{"compound": "PrPt4In", "space_group": "F-43m", "system": "(110) surface", "method": "r²SCAN", "surface energy γ [J m-2]": 1.34}
{"compound": "Sr2MgUO6 (1 0 -2)", "space_group": "P21/c", "method": "r²SCAN", "remark": "perhaps lowered by a distortion", "surface energy γ [J m-2]": 1.15}